Relaxed structures from a DFT study of Mo on Si's site at the Si core of the 90° Shockley partial in SiC (F-43m)

They can include metastable forms and reference structures, such as a clean host or a free molecule. Learned potentials proposed many of the starting structures, and made any amorphous part.

The defect in the dipole's cell (C288MoSi287, charge +2), relaxed in r2SCAN:
576
Lattice="15.0888 -15.1411 0.0158 16.9147 15.1411 -0.0209 0 0 12.3218" pbc="T T T"
Si 17.448 -12.277 0.011
C 12.054 -10.416 0.01
Si 13.835 -9.78 0.009
C 8.444 -7.885 0.017
C 13.824 -7.883 0.006
Si 15.61 -7.254 0.006
C 15.647 -5.363 0.005
C 20.928 -5.381 0.006
Si 22.702 -4.786 0.023
Si 6.606 -4.739 0.011
Si 17.437 -4.733 0.003
C 22.754 -2.901 0.024
C 27.845 -2.918 0.007
C 6.471 -2.811 0.005
C 17.543 -2.844 0.001
Si 2.86 -2.192 0.012
Si 14.059 -2.195 0.002
C 2.612 -0.305 0.031
C 14.295 -0.313 0.003
Si 0.798 0.325 0.003
Si 5.979 0.426 0.02
C 16.279 2.212 -0.002
C 27.267 2.156 0.005
Si 18.084 2.844 -0.005
Si 29.041 2.827 -0.007
Si 12.828 2.901 0
C 18.154 4.735 0.001
C 23.549 4.681 0.029
C 12.865 4.762 0.005
Si 25.351 5.321 0.005
Si 14.631 5.378 0.003
Si 19.951 5.352 0.005
C 9.339 7.24 -0.003
C 14.636 7.254 0.006
C 19.967 7.255 0.002
Si 11.105 7.853 0.02
Si 16.4 7.887 0
Si 21.755 7.878 0.007
C 11.081 9.713 0.048
C 16.363 9.774 -0.004
C 21.731 9.793 -0.004
Si 12.827 10.354 0.006
Si 18.123 10.408 -0.007
C 18.027 12.299 -0.015
Si 14.467 12.906 -0.018
Si 10.921 0.503 0.126
Si 23.544 2.752 0.065
Si 24.524 -2.325 0.17
C 25.057 -0.501 0.607
Si 8.816 0.51 1.2
C 26.59 -0.495 1.316
C 13.05 -12.936 1.546
C 14.737 -10.405 1.548
C 20.027 -10.358 1.532
Si 16.503 -9.768 1.548
C 11.132 -7.889 1.548
C 16.491 -7.883 1.545
C 21.776 -7.881 1.538
Si 12.933 -7.259 1.548
Si 18.262 -7.247 1.544
C 12.969 -5.353 1.548
C 18.294 -5.368 1.543
Si 20.07 -4.752 1.546
Si 9.376 -4.71 1.521
Si 14.78 -4.731 1.547
C 20.152 -2.869 1.54
C 9.461 -2.751 1.501
C 14.887 -2.837 1.549
Si 16.708 -2.203 1.54
Si 11.404 -2.145 1.542
C 22.173 -0.382 1.489
C 16.938 -0.317 1.526
Si 18.767 0.312 1.498
Si 30.168 0.311 1.511
C 3.254 2.235 1.534
C 13.647 2.221 1.54
C 18.962 2.2 1.528
C 8.441 2.318 1.466
Si 20.797 2.802 1.534
Si 4.967 2.924 1.526
Si 15.43 2.853 1.54
Si 10.205 2.951 1.527
C 15.495 4.737 1.542
C 20.847 4.709 1.543
C 26.244 4.664 1.539
C 10.216 4.792 1.538
Si 6.694 5.409 1.509
Si 11.991 5.382 1.545
Si 17.276 5.368 1.541
C 17.291 7.26 1.541
C 22.667 7.251 1.55
Si 13.748 7.873 1.548
Si 19.07 7.889 1.541
C 13.713 9.748 1.549
C 19.041 9.788 1.535
Si 15.46 10.394 1.537
Si 20.815 10.427 1.54
C 15.368 12.28 1.524
Si 17.102 12.93 1.524
C 16.885 14.822 1.518
Si 14.809 -12.294 1.55
Si 11.131 -9.811 1.552
Si 7.544 -7.25 1.562
Si 23.547 -7.291 1.551
C 23.543 -5.446 1.559
C 7.553 -5.302 1.55
Si 25.292 -4.838 1.626
C 3.813 -2.812 1.558
Si 21.927 -2.273 1.554
Si 26.965 -2.331 1.555
Si 5.569 -2.127 1.602
C 11.747 -0.295 1.587
C 5.332 -0.247 1.611
Si 13.509 0.337 1.557
Si 3.456 0.356 1.566
Si 26.268 2.722 1.552
Si 22.654 5.321 1.568
C 11.988 7.241 1.557
C 25.264 -2.996 1.715
C 24.384 2.106 1.657
Si 23.921 0.23 1.87
C 9.093 -0.279 2.911
C 29.277 -0.337 3.011
Si 21.343 0.268 3.019
Si 27.399 0.262 2.963
Si 7.571 2.956 3.022
C 7.579 4.803 3.042
C 15.711 -12.925 3.089
Si 17.455 -12.28 3.095
C 12.05 -10.423 3.089
C 17.393 -10.399 3.087
Si 13.833 -9.784 3.088
Si 19.144 -9.752 3.084
C 8.443 -7.887 3.098
C 13.824 -7.887 3.086
C 19.131 -7.885 3.083
Si 15.609 -7.256 3.085
Si 20.895 -7.27 3.081
Si 10.239 -7.248 3.088
C 15.648 -5.366 3.085
C 20.905 -5.416 3.085
C 10.263 -5.311 3.08
Si 22.671 -4.845 3.092
Si 12.093 -4.711 3.09
Si 17.436 -4.734 3.083
Si 6.647 -4.646 3.098
C 22.678 -3.02 3.089
C 27.847 -2.905 3.102
C 12.183 -2.81 3.107
C 17.54 -2.847 3.081
C 6.645 -2.664 3.09
Si 2.852 -2.196 3.096
Si 14.046 -2.19 3.095
Si 19.332 -2.223 3.078
Si 8.595 -2.098 3.055
C 2.62 -0.306 3.089
C 14.295 -0.308 3.109
C 19.548 -0.335 3.057
Si 0.812 0.326 3.071
Si 16.111 0.327 3.085
Si 10.874 0.354 3.102
C 11.014 2.237 3.061
C 16.286 2.212 3.078
C 21.659 2.156 3.096
C 27.242 2.162 3.065
C 5.818 2.357 3.067
Si 18.09 2.841 3.073
Si 29.03 2.816 3.061
Si 12.794 2.858 3.078
C 12.846 4.734 3.084
C 18.16 4.735 3.078
C 23.546 4.68 3.129
Si 25.351 5.319 3.087
Si 9.342 5.403 3.075
Si 14.62 5.364 3.083
Si 19.957 5.356 3.083
C 14.629 7.244 3.085
C 9.338 7.252 3.082
C 19.977 7.265 3.08
Si 11.108 7.848 3.103
Si 16.395 7.882 3.081
Si 21.769 7.9 3.087
C 11.091 9.698 3.129
C 16.359 9.769 3.077
C 21.763 9.83 3.075
Si 12.826 10.357 3.095
Si 18.12 10.405 3.075
C 18.021 12.295 3.065
Si 14.462 12.915 3.056
Si 6.007 0.513 3.219
Si 23.533 2.753 3.186
Si 24.358 -2.349 3.267
C 23.845 -0.514 3.732
Si 8.102 0.521 4.261
C 22.307 -0.503 4.405
C 26.733 -0.382 4.548
C 13.036 -12.939 4.622
Si 14.803 -12.3 4.628
C 14.733 -10.409 4.629
C 20.028 -10.361 4.63
Si 11.149 -9.788 4.63
Si 16.5 -9.772 4.627
C 11.142 -7.876 4.625
C 16.488 -7.886 4.626
C 21.778 -7.879 4.621
Si 12.938 -7.253 4.626
Si 18.259 -7.252 4.623
Si 23.547 -7.281 4.638
Si 7.542 -7.24 4.638
C 12.975 -5.354 4.624
C 18.289 -5.375 4.624
C 23.545 -5.429 4.645
C 7.549 -5.301 4.633
Si 20.063 -4.766 4.623
Si 9.364 -4.673 4.629
Si 14.782 -4.731 4.625
C 20.138 -2.893 4.621
C 3.804 -2.831 4.623
C 14.893 -2.842 4.627
C 9.405 -2.74 4.628
Si 21.91 -2.329 4.612
Si 26.959 -2.274 4.632
Si 16.708 -2.203 4.622
Si 5.564 -2.143 4.635
C 16.939 -0.318 4.621
Si 3.41 0.341 4.646
Si 13.446 0.343 4.648
Si 18.746 0.316 4.603
Si 30.147 0.308 4.57
C 3.251 2.232 4.622
C 13.636 2.221 4.621
C 18.949 2.205 4.617
C 8.437 2.324 4.551
Si 15.427 2.849 4.617
Si 20.777 2.818 4.621
Si 26.338 2.803 4.637
Si 4.971 2.917 4.621
Si 10.195 2.908 4.6
C 15.493 4.734 4.621
C 20.84 4.72 4.627
C 26.279 4.709 4.622
C 10.215 4.767 4.609
Si 22.647 5.336 4.649
Si 6.696 5.406 4.595
Si 11.985 5.373 4.627
Si 17.276 5.365 4.619
C 11.987 7.235 4.638
C 17.289 7.255 4.62
C 22.664 7.259 4.63
Si 13.748 7.867 4.627
Si 19.068 7.884 4.62
C 13.716 9.74 4.628
C 19.036 9.78 4.613
Si 15.46 10.395 4.616
Si 20.81 10.419 4.615
C 15.367 12.285 4.602
Si 17.103 12.931 4.603
C 16.887 14.824 4.584
Si 25.301 -4.827 4.684
C 25.278 -2.976 4.74
Si 11.306 -2.155 4.656
C 5.16 -0.28 4.679
C 11.577 -0.272 4.696
C 24.557 2.14 4.741
Si 24.988 0.256 4.954
C 7.819 -0.285 5.961
Si 21.516 0.259 6.048
Si 8.312 -2.139 6.092
C 19.636 -0.338 6.102
C 29.36 -0.341 6.126
Si 27.565 0.261 6.081
C 21.691 2.157 6.138
C 5.872 2.258 6.143
Si 7.584 2.943 6.101
C 7.577 4.792 6.128
Si 9.344 5.391 6.148
C 18.027 12.298 6.146
Si 14.467 12.906 6.143
C 15.706 -12.926 6.17
Si 17.451 -12.28 6.171
C 12.054 -10.416 6.171
C 17.393 -10.396 6.168
Si 13.835 -9.78 6.17
Si 19.144 -9.738 6.162
C 8.443 -7.882 6.177
C 13.824 -7.884 6.167
C 19.137 -7.868 6.164
Si 15.609 -7.254 6.167
Si 20.907 -7.252 6.162
Si 10.241 -7.247 6.165
C 15.647 -5.364 6.166
C 20.929 -5.381 6.167
C 10.274 -5.33 6.152
Si 22.702 -4.786 6.183
Si 6.596 -4.7 6.171
Si 12.095 -4.72 6.162
Si 17.437 -4.733 6.164
C 22.755 -2.902 6.185
C 27.844 -2.918 6.168
C 6.522 -2.804 6.165
C 12.199 -2.826 6.162
C 17.544 -2.844 6.162
Si 2.865 -2.195 6.171
Si 14.044 -2.197 6.163
Si 19.343 -2.22 6.153
C 2.613 -0.308 6.191
C 14.294 -0.314 6.165
Si 0.802 0.324 6.164
Si 16.099 0.325 6.153
Si 6.043 0.369 6.174
C 16.278 2.212 6.159
C 27.267 2.156 6.166
C 11.071 2.345 6.153
Si 18.083 2.843 6.155
Si 23.544 2.753 6.226
Si 29.041 2.827 6.154
Si 12.828 2.902 6.16
C 18.154 4.733 6.162
C 23.549 4.682 6.189
C 12.867 4.764 6.166
Si 25.351 5.326 6.165
Si 14.631 5.379 6.164
Si 19.95 5.353 6.166
C 9.34 7.242 6.158
C 14.636 7.255 6.167
C 19.966 7.253 6.163
Si 11.105 7.853 6.18
Si 16.4 7.887 6.161
Si 21.753 7.883 6.168
C 11.082 9.714 6.208
C 16.362 9.774 6.157
C 21.73 9.789 6.157
Si 12.827 10.354 6.167
Si 18.124 10.408 6.153
Si 24.524 -2.325 6.331
Si 10.921 0.503 6.294
C 25.057 -0.501 6.767
Si 8.813 0.516 7.308
C 26.59 -0.495 7.477
C 9.412 -2.736 7.602
C 22.173 -0.382 7.65
C 8.448 2.321 7.625
C 13.051 -12.936 7.707
Si 14.809 -12.294 7.71
C 14.737 -10.406 7.709
C 20.03 -10.366 7.692
Si 11.131 -9.81 7.712
Si 16.503 -9.769 7.707
C 11.132 -7.889 7.707
C 16.491 -7.884 7.706
C 21.776 -7.881 7.699
Si 12.933 -7.258 7.708
Si 23.547 -7.291 7.711
Si 7.543 -7.238 7.718
Si 18.262 -7.248 7.704
C 12.969 -5.354 7.707
C 18.294 -5.368 7.704
C 23.543 -5.446 7.72
C 7.549 -5.297 7.708
Si 20.07 -4.752 7.706
Si 9.366 -4.669 7.665
Si 14.779 -4.731 7.706
C 20.153 -2.869 7.701
C 3.82 -2.813 7.715
C 14.887 -2.837 7.706
Si 21.928 -2.273 7.715
Si 26.965 -2.331 7.716
Si 11.349 -2.151 7.683
Si 16.707 -2.203 7.699
Si 5.597 -2.146 7.718
C 11.752 -0.3 7.749
C 16.939 -0.317 7.687
Si 13.505 0.333 7.719
Si 18.767 0.312 7.659
Si 30.168 0.311 7.672
Si 3.465 0.35 7.72
C 3.258 2.231 7.694
C 13.647 2.22 7.702
C 18.962 2.2 7.689
Si 26.267 2.722 7.712
Si 20.797 2.803 7.694
Si 4.976 2.911 7.671
Si 15.429 2.852 7.701
Si 10.203 2.953 7.683
C 15.495 4.737 7.703
C 20.847 4.709 7.704
C 26.244 4.665 7.699
C 10.219 4.796 7.699
Si 22.653 5.324 7.728
Si 6.695 5.408 7.667
Si 11.991 5.384 7.705
Si 17.276 5.368 7.702
C 11.989 7.243 7.718
C 17.29 7.259 7.702
C 22.667 7.252 7.71
Si 13.748 7.873 7.708
Si 19.069 7.889 7.701
C 13.713 9.749 7.71
C 19.04 9.787 7.697
Si 15.46 10.394 7.697
Si 20.815 10.427 7.694
C 15.368 12.28 7.685
Si 17.102 12.93 7.683
C 16.885 14.821 7.678
Si 25.292 -4.838 7.786
C 5.332 -0.259 7.769
C 24.384 2.106 7.817
C 25.264 -2.996 7.876
Si 23.921 0.23 8.03
C 9.083 -0.275 9.047
Si 8.582 -2.091 9.143
Si 27.399 0.262 9.124
C 15.712 -12.925 9.249
Si 17.455 -12.28 9.25
C 12.05 -10.423 9.249
C 17.393 -10.4 9.247
Si 13.833 -9.784 9.248
Si 19.144 -9.753 9.239
C 13.824 -7.887 9.246
C 19.131 -7.885 9.243
Si 15.609 -7.256 9.245
Si 20.895 -7.271 9.241
Si 10.239 -7.247 9.242
C 15.648 -5.366 9.245
C 20.905 -5.416 9.246
C 10.262 -5.307 9.226
Si 12.093 -4.711 9.245
Si 17.436 -4.734 9.243
Si 6.646 -4.648 9.248
C 12.182 -2.81 9.247
C 17.54 -2.847 9.24
C 6.642 -2.664 9.25
Si 2.852 -2.196 9.241
Si 14.048 -2.189 9.247
Si 19.332 -2.223 9.238
C 2.621 -0.306 9.246
C 19.549 -0.335 9.217
C 29.277 -0.337 9.171
Si 0.812 0.326 9.23
Si 16.113 0.327 9.245
Si 21.344 0.268 9.18
Si 10.871 0.357 9.246
C 11.014 2.238 9.22
C 16.286 2.213 9.239
C 27.242 2.162 9.225
C 5.823 2.353 9.229
Si 18.09 2.842 9.234
Si 29.03 2.816 9.221
Si 12.795 2.859 9.235
Si 7.577 2.961 9.166
C 12.846 4.735 9.244
C 18.16 4.736 9.239
C 7.58 4.804 9.205
Si 25.352 5.319 9.246
Si 9.345 5.404 9.234
Si 14.621 5.364 9.243
Si 19.957 5.356 9.243
C 14.629 7.244 9.246
C 9.338 7.252 9.244
C 19.977 7.265 9.241
Si 16.396 7.882 9.242
Si 21.769 7.899 9.244
C 16.359 9.77 9.238
C 21.762 9.831 9.237
Si 18.12 10.404 9.234
C 18.021 12.295 9.225
Si 14.462 12.916 9.217
C 8.443 -7.887 9.255
Si 22.671 -4.845 9.253
C 22.677 -3.02 9.251
C 27.848 -2.905 9.263
C 14.299 -0.307 9.27
C 21.659 2.156 9.257
Si 23.533 2.753 9.346
C 23.546 4.68 9.289
Si 11.108 7.848 9.263
C 11.091 9.698 9.291
Si 12.826 10.357 9.255
Si 24.358 -2.349 9.428
Si 5.977 0.51 9.357
C 23.845 -0.515 9.893
Si 8.098 0.541 10.364
C 22.306 -0.503 10.566
C 9.446 -2.746 10.727
C 26.733 -0.382 10.709
Si 30.147 0.309 10.731
C 8.439 2.321 10.713
C 16.886 14.824 10.744
C 13.036 -12.939 10.783
Si 14.803 -12.299 10.788
C 14.733 -10.409 10.789
C 20.026 -10.356 10.788
Si 11.149 -9.789 10.79
Si 16.5 -9.771 10.787
C 11.141 -7.876 10.783
C 16.488 -7.886 10.786
C 21.778 -7.879 10.783
Si 7.542 -7.253 10.795
Si 12.939 -7.254 10.785
Si 18.259 -7.252 10.783
Si 23.547 -7.281 10.799
C 12.974 -5.353 10.782
C 18.288 -5.374 10.785
C 23.545 -5.429 10.806
C 7.55 -5.308 10.79
Si 20.063 -4.765 10.784
Si 25.301 -4.827 10.845
Si 9.369 -4.717 10.778
Si 14.783 -4.731 10.784
C 20.138 -2.893 10.782
C 3.794 -2.831 10.782
C 14.894 -2.841 10.783
Si 21.91 -2.329 10.773
Si 26.959 -2.274 10.793
Si 16.71 -2.203 10.781
Si 5.535 -2.13 10.754
Si 11.367 -2.145 10.798
C 5.16 -0.274 10.837
C 11.577 -0.268 10.85
C 16.941 -0.318 10.782
Si 3.395 0.346 10.804
Si 13.454 0.348 10.805
Si 18.748 0.316 10.764
C 3.249 2.233 10.781
C 13.636 2.223 10.781
C 18.95 2.205 10.778
Si 20.777 2.817 10.782
Si 26.338 2.802 10.798
Si 4.964 2.928 10.775
Si 10.201 2.909 10.757
Si 15.429 2.85 10.778
C 15.493 4.735 10.782
C 20.84 4.72 10.788
C 26.279 4.709 10.782
C 10.215 4.767 10.77
Si 22.646 5.333 10.81
Si 6.696 5.407 10.755
Si 11.986 5.373 10.787
Si 17.276 5.365 10.78
C 11.987 7.235 10.799
C 17.29 7.256 10.781
C 22.664 7.257 10.791
Si 13.748 7.867 10.788
Si 19.068 7.884 10.78
C 13.716 9.74 10.789
C 19.037 9.781 10.775
Si 15.46 10.395 10.777
Si 20.809 10.417 10.771
C 15.367 12.285 10.763
Si 17.103 12.932 10.762
C 25.278 -2.976 10.901
C 24.557 2.14 10.902
Si 24.988 0.256 11.115
C 7.768 -0.232 12.116
Si 21.517 0.258 12.209
Si 27.565 0.261 12.242
C 15.705 -12.925 12.331
C 17.392 -10.394 12.328
Si 19.142 -9.735 12.324
C 19.136 -7.866 12.324
Si 10.245 -7.259 12.326
Si 20.906 -7.251 12.323
C 10.276 -5.332 12.313
Si 12.104 -4.723 12.323
C 12.209 -2.826 12.322
Si 19.343 -2.22 12.314
Mo 8.332 -2.101 12.258
C 19.636 -0.338 12.264
C 29.36 -0.34 12.287
Si 16.102 0.326 12.313
C 21.691 2.157 12.299
C 5.856 2.283 12.306
C 11.067 2.341 12.315
Si 7.581 2.944 12.263
C 7.577 4.79 12.289
Si 9.344 5.391 12.309
